B1 Se1 V1 (R-3m), constrained to the NbBSe lattice by HSEsol => electronic density of states near the Fermi level (within about 0.2 eV) 0.194 states/eV per atom
C2 Mo4 P1 Si1 (P-6m2) by rVV10 => electronic density of states near the Fermi level (within about 0.2 eV) 0.669 states/eV per atom
Cu2 W1 Zn1 (P4/mmm) by r²SCAN => electronic density of states near the Fermi level (within about 0.2 eV) 0.335 states/eV per atom, polycrystalline shear modulus in the Voigt-Reuss-Hill approximation 78.28 GPa, Hill Young's modulus EH 205.7 GPa, elastic constant C11 317.0 GPa, elastic constant C12 117.2 GPa, elastic constant C13 149.6 GPa
Bi1 La3 Lu1 Sb3 (Amm2) by BEEF-vdW => electronic density of states near the Fermi level (within about 0.2 eV) 0.125 states/eV per atom